Simulation summary

Q: What does MACE-MPA-0 (machine-learned potential) give for Y2PdN2 (space group I4/mmm, tetragonal)?
A: The modulus of rigidity (Hill average) is 69.38 GPa, the aggregate Young's modulus Y (VRH) is 176.2 GPa, the single-crystal elastic constant C11 is 247.5 GPa, the single-crystal elastic constant C12 is 71.28 GPa, the single-crystal elastic constant C13 is 68.62 GPa and the single-crystal elastic constant C33 is 236.6 GPa.

Task: estimate the GFN1-xTB (tight binding) result for Pb5CdSe3Te3 (space group P3m1).
Answer: modulus of rigidity (Hill average) 24.72 GPa, aggregate Young's modulus Y (VRH) 66.78 GPa, single-crystal elastic constant C11 106.9 GPa, single-crystal elastic constant C12 52.05 GPa, single-crystal elastic constant C13 64.31 GPa and single-crystal elastic constant C33 94.52 GPa

Q: What does PBEsol give for CdGeTeO6 (space group P312)?
A: The modulus of rigidity (Hill average) is 55.13 GPa, the aggregate Young's modulus Y (VRH) is 144.9 GPa, the single-crystal elastic constant C11 is 284.4 GPa, the single-crystal elastic constant C12 is 135.9 GPa and the single-crystal elastic constant C13 is 70.93 GPa.

Task: estimate the PBEsol result for Ti6Al2O (space group Fm-3m, cubic).
Answer: modulus of rigidity (Hill average) 57.31 GPa, aggregate Young's modulus Y (VRH) 151.7 GPa, single-crystal elastic constant C11 174.5 GPa, single-crystal elastic constant C12 128.1 GPa, single-crystal elastic constant C44 103.2 GPa and Hill-averaged Poisson ratio 0.324

Q: What does MACE-MPA-0 (machine-learned potential) give for HfTiMoAu (space group P4mm, tetragonal)?
A: The modulus of rigidity (Hill average) is 56.55 GPa, the aggregate Young's modulus Y (VRH) is 150.0 GPa, the single-crystal elastic constant C11 is 254.1 GPa, the single-crystal elastic constant C12 is 104.2 GPa, the single-crystal elastic constant C13 is 108.6 GPa and the single-crystal elastic constant C33 is 170.5 GPa.

Q: What does PET-OMat-S (machine-learned potential) give for ordered Zr2Si0.5Sn0.5 (space group I422, tetragonal)?
A: The modulus of rigidity (Hill average) is 79.81 GPa, the aggregate Young's modulus Y (VRH) is 194.9 GPa, the single-crystal elastic constant C11 is 206.2 GPa, the single-crystal elastic constant C12 is 72.55 GPa, the single-crystal elastic constant C13 is 68.60 GPa and the single-crystal elastic constant C33 is 216.6 GPa.

Task: estimate the MACE-MPA-0 (machine-learned potential) result for VRh (space group Cmcm, orthorhombic).
Answer: modulus of rigidity (Hill average) 81.52 GPa, aggregate Young's modulus Y (VRH) 215.1 GPa, Hill-averaged Poisson ratio 0.320, longitudinal sound speed in the polycrystalline material 5.749 km/s, transverse sound velocity vt of the polycrystalline aggregate 2.961 km/s and Debye temperature (elastic) 412.2 K

Task: estimate the PET-MAD-S 1.6+D3(BJ) (machine-learned potential) result for Rb2NaAgTiSe4 (space group C222).
Answer: modulus of rigidity (Hill average) 10.38 GPa, aggregate Young's modulus Y (VRH) 26.56 GPa, ω_max(Γ) of the simulation cell 326.4 cm⁻¹, Hill-averaged Poisson ratio 0.280, longitudinal sound speed in the polycrystalline material 2.892 km/s and transverse sound velocity vt of the polycrystalline aggregate 1.599 km/s

Q: What does PET-OMAD-S (machine-learned potential) give for In2AlGa3P6 (space group P1, triclinic)?
A: The modulus of rigidity (Hill average) is 37.18 GPa, the aggregate Young's modulus Y (VRH) is 95.53 GPa, the ω_max(Γ) of the simulation cell is 423.8 cm⁻¹, the excess enthalpy over a mechanical mixture of Cc InAl2P3 and Cc InGa2P3 is 1.161 meV atom⁻¹, the Hill-averaged Poisson ratio is 0.285 and the Vickers hardness predicted by an empirical model is 5.614 GPa.

Q: What does MACE-MPA-0 (machine-learned potential) give for Ru2Co2Ni (space group P2/m)?
A: The modulus of rigidity (Hill average) is 129.4 GPa, the aggregate Young's modulus Y (VRH) is 327.9 GPa, the ω_max(Γ) of the simulation cell is 253.8 cm⁻¹, the excess enthalpy over a mechanical mixture of R-3m Ru2Co3 and R-3m Ru2Ni3 is 0.669 meV atom⁻¹, the Hill-averaged Poisson ratio is 0.267 and the longitudinal sound speed in the polycrystalline material is 6.342 km/s.

Q: What does PET-OMAD-S (machine-learned potential) give for Ca4Au4As3P (space group Fmm2, orthorhombic)?
A: The modulus of rigidity (Hill average) is 30.03 GPa, the aggregate Young's modulus Y (VRH) is 78.67 GPa, the ω_max(Γ) of the simulation cell is 320.3 cm⁻¹, the excess enthalpy over a mechanical mixture of P-6m2 CaAuAs and P-6m2 CaAuP is 0.074 meV atom⁻¹, the Hill-averaged Poisson ratio is 0.310 and the longitudinal sound speed in the polycrystalline material is 3.770 km/s.

Q: What does PBEsol give for Cd4ZnSe2Te3 (space group Imm2, orthorhombic)?
A: The modulus of rigidity (Hill average) is 16.10 GPa, the aggregate Young's modulus Y (VRH) is 43.36 GPa, the Hill-averaged Poisson ratio is 0.346, the longitudinal sound speed in the polycrystalline material is 3.446 km/s and the transverse sound velocity vt of the polycrystalline aggregate is 1.671 km/s.

Task: estimate the PET-OMat-S (machine-learned potential) result for Ta2VSi6 (space group C222).
Answer: modulus of rigidity (Hill average) 128.5 GPa, aggregate Young's modulus Y (VRH) 311.4 GPa, Hill-averaged Poisson ratio 0.211, longitudinal sound speed in the polycrystalline material 6.798 km/s, transverse sound velocity vt of the polycrystalline aggregate 4.113 km/s and Debye temperature (elastic) 560.0 K

Task: estimate the PET-OMAD-S+D3(BJ) (machine-learned potential) result for CsRbLi2TiSe4 (space group P2, monoclinic).
Answer: modulus of rigidity (Hill average) 13.43 GPa, aggregate Young's modulus Y (VRH) 33.63 GPa, Hill-averaged Poisson ratio 0.252, longitudinal sound speed in the polycrystalline material 3.113 km/s, transverse sound velocity vt of the polycrystalline aggregate 1.793 km/s and Debye temperature (elastic) 199.3 K

Task: estimate the PBE0+SOC result for Ba2SrIn3Sn3H3 (space group R3, rhombohedral).
Answer: modulus of rigidity (Hill average) 27.73 GPa, aggregate Young's modulus Y (VRH) 66.85 GPa, ω_max(Γ) of the simulation cell 1110 cm⁻¹, excess enthalpy over a mechanical mixture of P3m1 BaInSnH and P3m1 SrInSnH 0.094 meV atom⁻¹, Hill-averaged Poisson ratio 0.205 and longitudinal sound speed in the polycrystalline material 3.631 km/s

Task: estimate the PET-MAD-S 1.6+D3(BJ) (machine-learned potential) result for ordered BaS0.25Se0.75 (space group Pmmm, orthorhombic).
Answer: modulus of rigidity (Hill average) 26.04 GPa, aggregate Young's modulus Y (VRH) 64.72 GPa, Hill-averaged Poisson ratio 0.243, longitudinal sound speed in the polycrystalline material 3.980 km/s, transverse sound velocity vt of the polycrystalline aggregate 2.320 km/s and Debye temperature (elastic) 234.0 K

Q: What does SevenNet-l3i5 (machine-learned potential) give for YScCu2Ge2 (space group P3m1, trigonal)?
A: The modulus of rigidity (Hill average) is 41.49 GPa, the aggregate Young's modulus Y (VRH) is 108.2 GPa, the single-crystal elastic constant C11 is 162.2 GPa, the single-crystal elastic constant C12 is 75.45 GPa, the single-crystal elastic constant C13 is 66.27 GPa and the single-crystal elastic constant C33 is 107.5 GPa.

Task: estimate the PET-OMat-S (machine-learned potential) result for InAl3As3Sb (space group P3m1, trigonal).
Answer: modulus of rigidity (Hill average) 30.27 GPa, aggregate Young's modulus Y (VRH) 76.83 GPa, single-crystal elastic constant C11 97.80 GPa, single-crystal elastic constant C12 37.51 GPa, single-crystal elastic constant C13 28.58 GPa and single-crystal elastic constant C33 114.2 GPa

Q: What does PET-OMat-S (machine-learned potential) give for Mg4ZnGa (space group I422, tetragonal)?
A: The modulus of rigidity (Hill average) is 14.73 GPa, the aggregate Young's modulus Y (VRH) is 40.05 GPa, the single-crystal elastic constant C11 is 61.53 GPa, the single-crystal elastic constant C12 is 38.52 GPa, the single-crystal elastic constant C13 is 39.19 GPa and the single-crystal elastic constant C33 is 73.84 GPa.

Q: What does r2SCAN give for orthorhombic lead(II) bromide?
A: The modulus of rigidity (Hill average) is 7.70 GPa, the aggregate Young's modulus Y (VRH) is 20.46 GPa, the Hill-averaged Poisson ratio is 0.328, the longitudinal sound speed in the polycrystalline material is 2.161 km/s and the transverse sound velocity vt of the polycrystalline aggregate is 1.093 km/s.

Q: What does MACE-MPA-0 (machine-learned potential) give for CsRbNa2Zr2O6 (space group Amm2, orthorhombic)?
A: The modulus of rigidity (Hill average) is 17.64 GPa, the aggregate Young's modulus Y (VRH) is 46.91 GPa, the ω_max(Γ) of the simulation cell is 684.1 cm⁻¹, the Hill-averaged Poisson ratio is 0.330, the longitudinal sound speed in the polycrystalline material is 4.087 km/s and the transverse sound velocity vt of the polycrystalline aggregate is 2.061 km/s.

Q: What does MACE-MPA-0 (machine-learned potential) give for HfPdZn4 (space group P6/mmm, hexagonal)?
A: The modulus of rigidity (Hill average) is 46.14 GPa, the aggregate Young's modulus Y (VRH) is 121.6 GPa, the single-crystal elastic constant C11 is 203.5 GPa, the single-crystal elastic constant C12 is 75.81 GPa, the single-crystal elastic constant C13 is 74.42 GPa and the single-crystal elastic constant C33 is 151.5 GPa.

Task: estimate the PET-OMAD-S (machine-learned potential) result for Ti2RuAgAl2 (space group P-6m2, hexagonal).
Answer: modulus of rigidity (Hill average) 26.16 GPa, aggregate Young's modulus Y (VRH) 73.87 GPa, single-crystal elastic constant C11 219.7 GPa, single-crystal elastic constant C12 141.8 GPa, single-crystal elastic constant C13 88.51 GPa and single-crystal elastic constant C33 196.0 GPa

Q: What does PBEsol give for Ra2SrHf2O7 (space group I4/mmm, tetragonal)?
A: The modulus of rigidity (Hill average) is 65.81 GPa, the aggregate Young's modulus Y (VRH) is 168.4 GPa, the single-crystal elastic constant C11 is 274.0 GPa, the single-crystal elastic constant C12 is 68.90 GPa and the single-crystal elastic constant C13 is 64.75 GPa.